First-principles data

tetragonal Sc₂HfNbGe₂ (P4̄m2, no. 115) by HSE06 => density of states within about 0.2 eV of the Fermi level 0.498 states/eV per atom, shear modulus (Hill average) 61.58 GPa, Young's modulus (Hill average) 156.3 GPa, elastic constant C11 159.1 GPa, elastic constant C12 107.9 GPa, elastic constant C13 62.14 GPa